Computed values

formula; space group; system; functional; remark; isotropic hyperfine parameter a for ²⁷Al [MHz]; b(²⁷Al) = (A∥ − A_iso)/2 [MHz]
sapphire (Al2O3); -; Co atom occupying an Al lattice site, charge -2, spin 1, about C3 symmetry, nucleus: Al with 6 O at 1.77 to 2.02 Å, 3.18 Å from the atom with the most spin, mean of 3 alike; r²SCAN on HSE06 geometries; the isotropic part lacks core polarization; -0.61; 0.61
wurtzite AlN; No. 186; Mo atom occupying an Al lattice site, charge +2, spin 1/2, about Cs symmetry, nucleus: Al with 4 N at 1.86 to 1.96 Å, 3.08 Å from the atom with the most spin, mean of 2 alike; r²SCAN on HSE06 geometries; the isotropic part lacks core polarization; 25.3; 1.76
4H-SiC; P63mc; Al on Si's site next to Be on Si's site, 4H polytype, charge 0, spin 1/2, on the hexagonal site of Si and the quasi-cubic site of Si, about Cs symmetry, nucleus: Al with 4 C at 1.95 to 2.08 Å, part of the defect, 4.46 Å from the atom with the most spin; PBEsol on HSE06 geometries; "the ground state is unsure; a mean over unlike nuclei or directions; may be spin-contaminated; the isotropic part lacks core polarization"; -0.41; 0.10
C; Fd-3m; Al on C's site next to Sn on C's site, charge 0, spin 1/2, about Cs symmetry, nucleus: Al with 9 C at 1.76 to 2.25 Å and 1 Sn at 2.32 Å, part of the defect, 1.76 Å from the atom with the most spin; r²SCAN on HSE06 geometries; the isotropic part lacks core polarization; -46.3; 7.89
diamond-cubic Ge; No. 227; substitutional Al complexed with substitutional S, at the measured lattice, charge 0, spin 1/2, about C3v symmetry, nucleus: Al with 1 S at 2.41 Å and 3 Ge at 2.46 Å, part of the defect, 3.95 Å from the atom with the most spin; r²SCAN on HSE06 geometries; "the cell is far too small for this state; sensitive to the k-mesh; the isotropic part lacks core polarization"; 4.49; 0.96
rock-salt MgO; -; Al atom occupying a Mg lattice site complexed with a Mg vacancy, charge 0, spin 1/2, about Cs symmetry, nucleus: Al with 6 O at 1.91 to 2.06 Å, part of the defect, 3.58 Å from the atom with the most spin; HSE; "HSE06, which gave the structure, may spread the hole too far; its structure isn't quite that of the measured centre; the isotropic part lacks core polarization"; -0.96; 0.37